Simulation summary

At the r2SCAN level, tetragonal Ga2Ru2SrC [P4/mmm] shows a worst-axis ρ0λ of 32.0 ×10⁻¹⁶ Ω m².